[r2SCAN+rVV10] polar orthorhombic (Pca21) HfO2 with Y on 6.25% of the cation sites and compensating vacancies on 1.56% of the O sites, (111) film at +3% biaxial strain, one quasi-random Hf30Y2O63 cell: Y effective coordination number = 6.4, d_mean(Y), bond length = 2.279 Å, Hf effective coordination number = 6.4, d_mean(Hf), bond length = 2.136 Å, O effective coordination number = 3.3, d_mean(O), bond length = 2.144 Å
[r2SCAN+rVV10] polar o-ZrO2 with 12.5% of the cations replaced by Y and 3.12% of the O sites left vacant as compensation, fully relaxed, single Zr28Y4O62 SQS (remark: a more distorted form of the stress-free polar phase is lower): Y effective coordination number = 6.8, d_mean(Y), bond length = 2.296 Å, Zr effective coordination number = 6.5, d_mean(Zr), bond length = 2.137 Å, O effective coordination number = 3.3, d_mean(O), bond length = 2.149 Å
[r2SCAN+rVV10] polar o-ZrO2 with 6.25% of the cations replaced by Y and 1.56% of the O sites left vacant as compensation, εxx = εyy = +3% referred to the polar phase's (001) plane, this phase's own lowest-energy orientation, one SQS realization, Zr30Y2O63: Y effective coordination number = 6.3, d_mean(Y), bond length = 2.280 Å, Zr effective coordination number = 6.4, d_mean(Zr), bond length = 2.151 Å, O effective coordination number = 3.2, d_mean(O), bond length = 2.156 Å
[r2SCAN+rVV10] polar orthorhombic (Pca21) HfO2 with Y on 6.25% of the cation sites and Nb on 6.25% of the cation sites, (001) film, -2% biaxial strain, one Hf28Y2Nb2O64 SQS: Y effective coordination number = 6.8, d_mean(Y), bond length = 2.235 Å, Hf effective coordination number = 6.8, d_mean(Hf), bond length = 2.116 Å, Nb effective coordination number = 6.6, d_mean(Nb), bond length = 2.034 Å
[r2SCAN+rVV10] polar o-Hf0.5Zr0.5O2 with 6.25% of the cations replaced by Y and 1.56% of the O sites left vacant as compensation, εxx = εyy = +1% referred to the polar phase's (001) plane, this phase's own lowest-energy orientation, one SQS realization, Hf15Zr15Y2O63: Y effective coordination number = 6.3, d_mean(Y), bond length = 2.262 Å, Hf effective coordination number = 6.7, d_mean(Hf), bond length = 2.134 Å, Zr effective coordination number = 6.6, d_mean(Zr), bond length = 2.145 Å
[r2SCAN+rVV10] polar orthorhombic (Pca21) ZrO2 with Y on 6.25% of the cation sites and F on 3.12% of the anion sites, fully relaxed, single Zr30Y2O62F2 SQS: Y effective coordination number = 6.9, d_mean(Y), bond length = 2.255 Å, Zr effective coordination number = 6.7, d_mean(Zr), bond length = 2.147 Å, O effective coordination number = 3.4, d_mean(O), bond length = 2.149 Å
[r2SCAN+rVV10] HfO2 in the tetragonal P42/nmc phase with 6.25% yttrium and 6.25% tantalum substitution on the cation sublattice, εxx = εyy = -2% referred to the polar phase's (001) plane, this phase's own lowest-energy orientation, one SQS realization, Hf28Y2Ta2O64 (remark: the tetragonal cell is distorted, and is tetragonal only on average): Y effective coordination number = 7.6, d_mean(Y), bond length = 2.293 Å, Hf effective coordination number = 6.4, d_mean(Hf), bond length = 2.116 Å, Ta effective coordination number = 4.8, d_mean(Ta), bond length = 1.936 Å
[r2SCAN+rVV10] nonpolar orthorhombic Pbcn HfO2 co-doped with 3.12 cat.% Y and 3.12 cat.% Gd and charge-compensated by vacancies on 1.56% of the oxygen sites, fully relaxed, single Hf30YGdO63 SQS: Y effective coordination number = 5.9, d_mean(Y), bond length = 2.236 Å, Hf effective coordination number = 5.7, d_mean(Hf), bond length = 2.078 Å, Gd effective coordination number = 5.2, d_mean(Gd), bond length = 2.269 Å
[r2SCAN+rVV10] monoclinic (P21/c) HfO2 where Y occupies 12.5% of the cation sites and F occupies 6.25% of the anion sites, fully relaxed, single Hf28Y4O60F4 SQS: Y effective coordination number = 6.8, d_mean(Y), bond length = 2.248 Å, Hf effective coordination number = 6.7, d_mean(Hf), bond length = 2.128 Å, O effective coordination number = 3.4, d_mean(O), bond length = 2.136 Å
[r2SCAN+rVV10] tetragonal (P42/nmc) Hf0.5Zr0.5O2 with La on 6.25% of the cation sites, Y on 6.25% of the cation sites and compensating vacancies on 3.12% of the O sites, stress-free, one quasi-random Hf14Zr14La2Y2O62 cell: Y effective coordination number = 7.6, d_mean(Y), bond length = 2.327 Å, O effective coordination number = 3.4, d_mean(O), bond length = 2.168 Å
[r2SCAN+rVV10] (Y, Ti)-codoped HfO2 in the antipolar Pbca structure (6.25% and 3.12% cation substitution, respectively, with compensating vacancies at 1.56% of O sites), fully relaxed, single Hf29Y2TiO63 SQS: Y effective coordination number = 6.8, d_mean(Y), bond length = 2.265 Å, Hf effective coordination number = 6.7, d_mean(Hf), bond length = 2.128 Å, Ti effective coordination number = 5.6, d_mean(Ti), bond length = 1.966 Å
[r2SCAN+rVV10] monoclinic (P21/c) Hf0.5Zr0.5O2 with Y on 6.25% of the cation sites and compensating vacancies on 1.56% of the O sites, stress-free, one quasi-random Hf15Zr15Y2O63 cell: Y effective coordination number = 6.8, d_mean(Y), bond length = 2.266 Å, Hf effective coordination number = 6.6, d_mean(Hf), bond length = 2.123 Å, Zr effective coordination number = 6.6, d_mean(Zr), bond length = 2.138 Å
[r2SCAN+rVV10] ZrO2 in the tetragonal P42/nmc phase with 6.25% yttrium and 6.25% tantalum substitution on the cation sublattice, εxx = εyy = 0% referred to the polar phase's (001) plane, this phase's own lowest-energy orientation, one SQS realization, Zr28Y2Ta2O64: Y effective coordination number = 7.6, d_mean(Y), bond length = 2.307 Å, Zr effective coordination number = 6.4, d_mean(Zr), bond length = 2.145 Å, Ta effective coordination number = 5.0, d_mean(Ta), bond length = 1.960 Å
[r2SCAN+rVV10] monoclinic (P21/c) ZrO2 with Y on 3.12% of the cation sites and V on 3.12% of the cation sites, stress-free, one quasi-random Zr30YVO64 cell: Y effective coordination number = 6.8, d_mean(Y), bond length = 2.251 Å, Zr effective coordination number = 6.6, d_mean(Zr), bond length = 2.139 Å, V effective coordination number = 4.4, d_mean(V), bond length = 1.831 Å
[r2SCAN+rVV10] (Y, Ti)-codoped Hf0.5Zr0.5O2 in the antipolar Pbca structure (12.5% and 6.25% cation substitution, respectively, with compensating vacancies at 3.12% of O sites), fully relaxed, single Hf13Zr13Y4Ti2O62 SQS: Y effective coordination number = 6.6, d_mean(Y), bond length = 2.264 Å, Hf effective coordination number = 6.7, d_mean(Hf), bond length = 2.131 Å, Zr effective coordination number = 6.5, d_mean(Zr), bond length = 2.140 Å
[r2SCAN+rVV10] HfO2 in the tetragonal P42/nmc phase with 6.25% yttrium and 6.25% niobium substitution on the cation sublattice, fully relaxed, single Hf28Y2Nb2O64 SQS (remark: the tetragonal cell is distorted, and is tetragonal only on average): Y effective coordination number = 7.6, d_mean(Y), bond length = 2.304 Å, Hf effective coordination number = 6.6, d_mean(Hf), bond length = 2.135 Å, Nb effective coordination number = 4.5, d_mean(Nb), bond length = 1.927 Å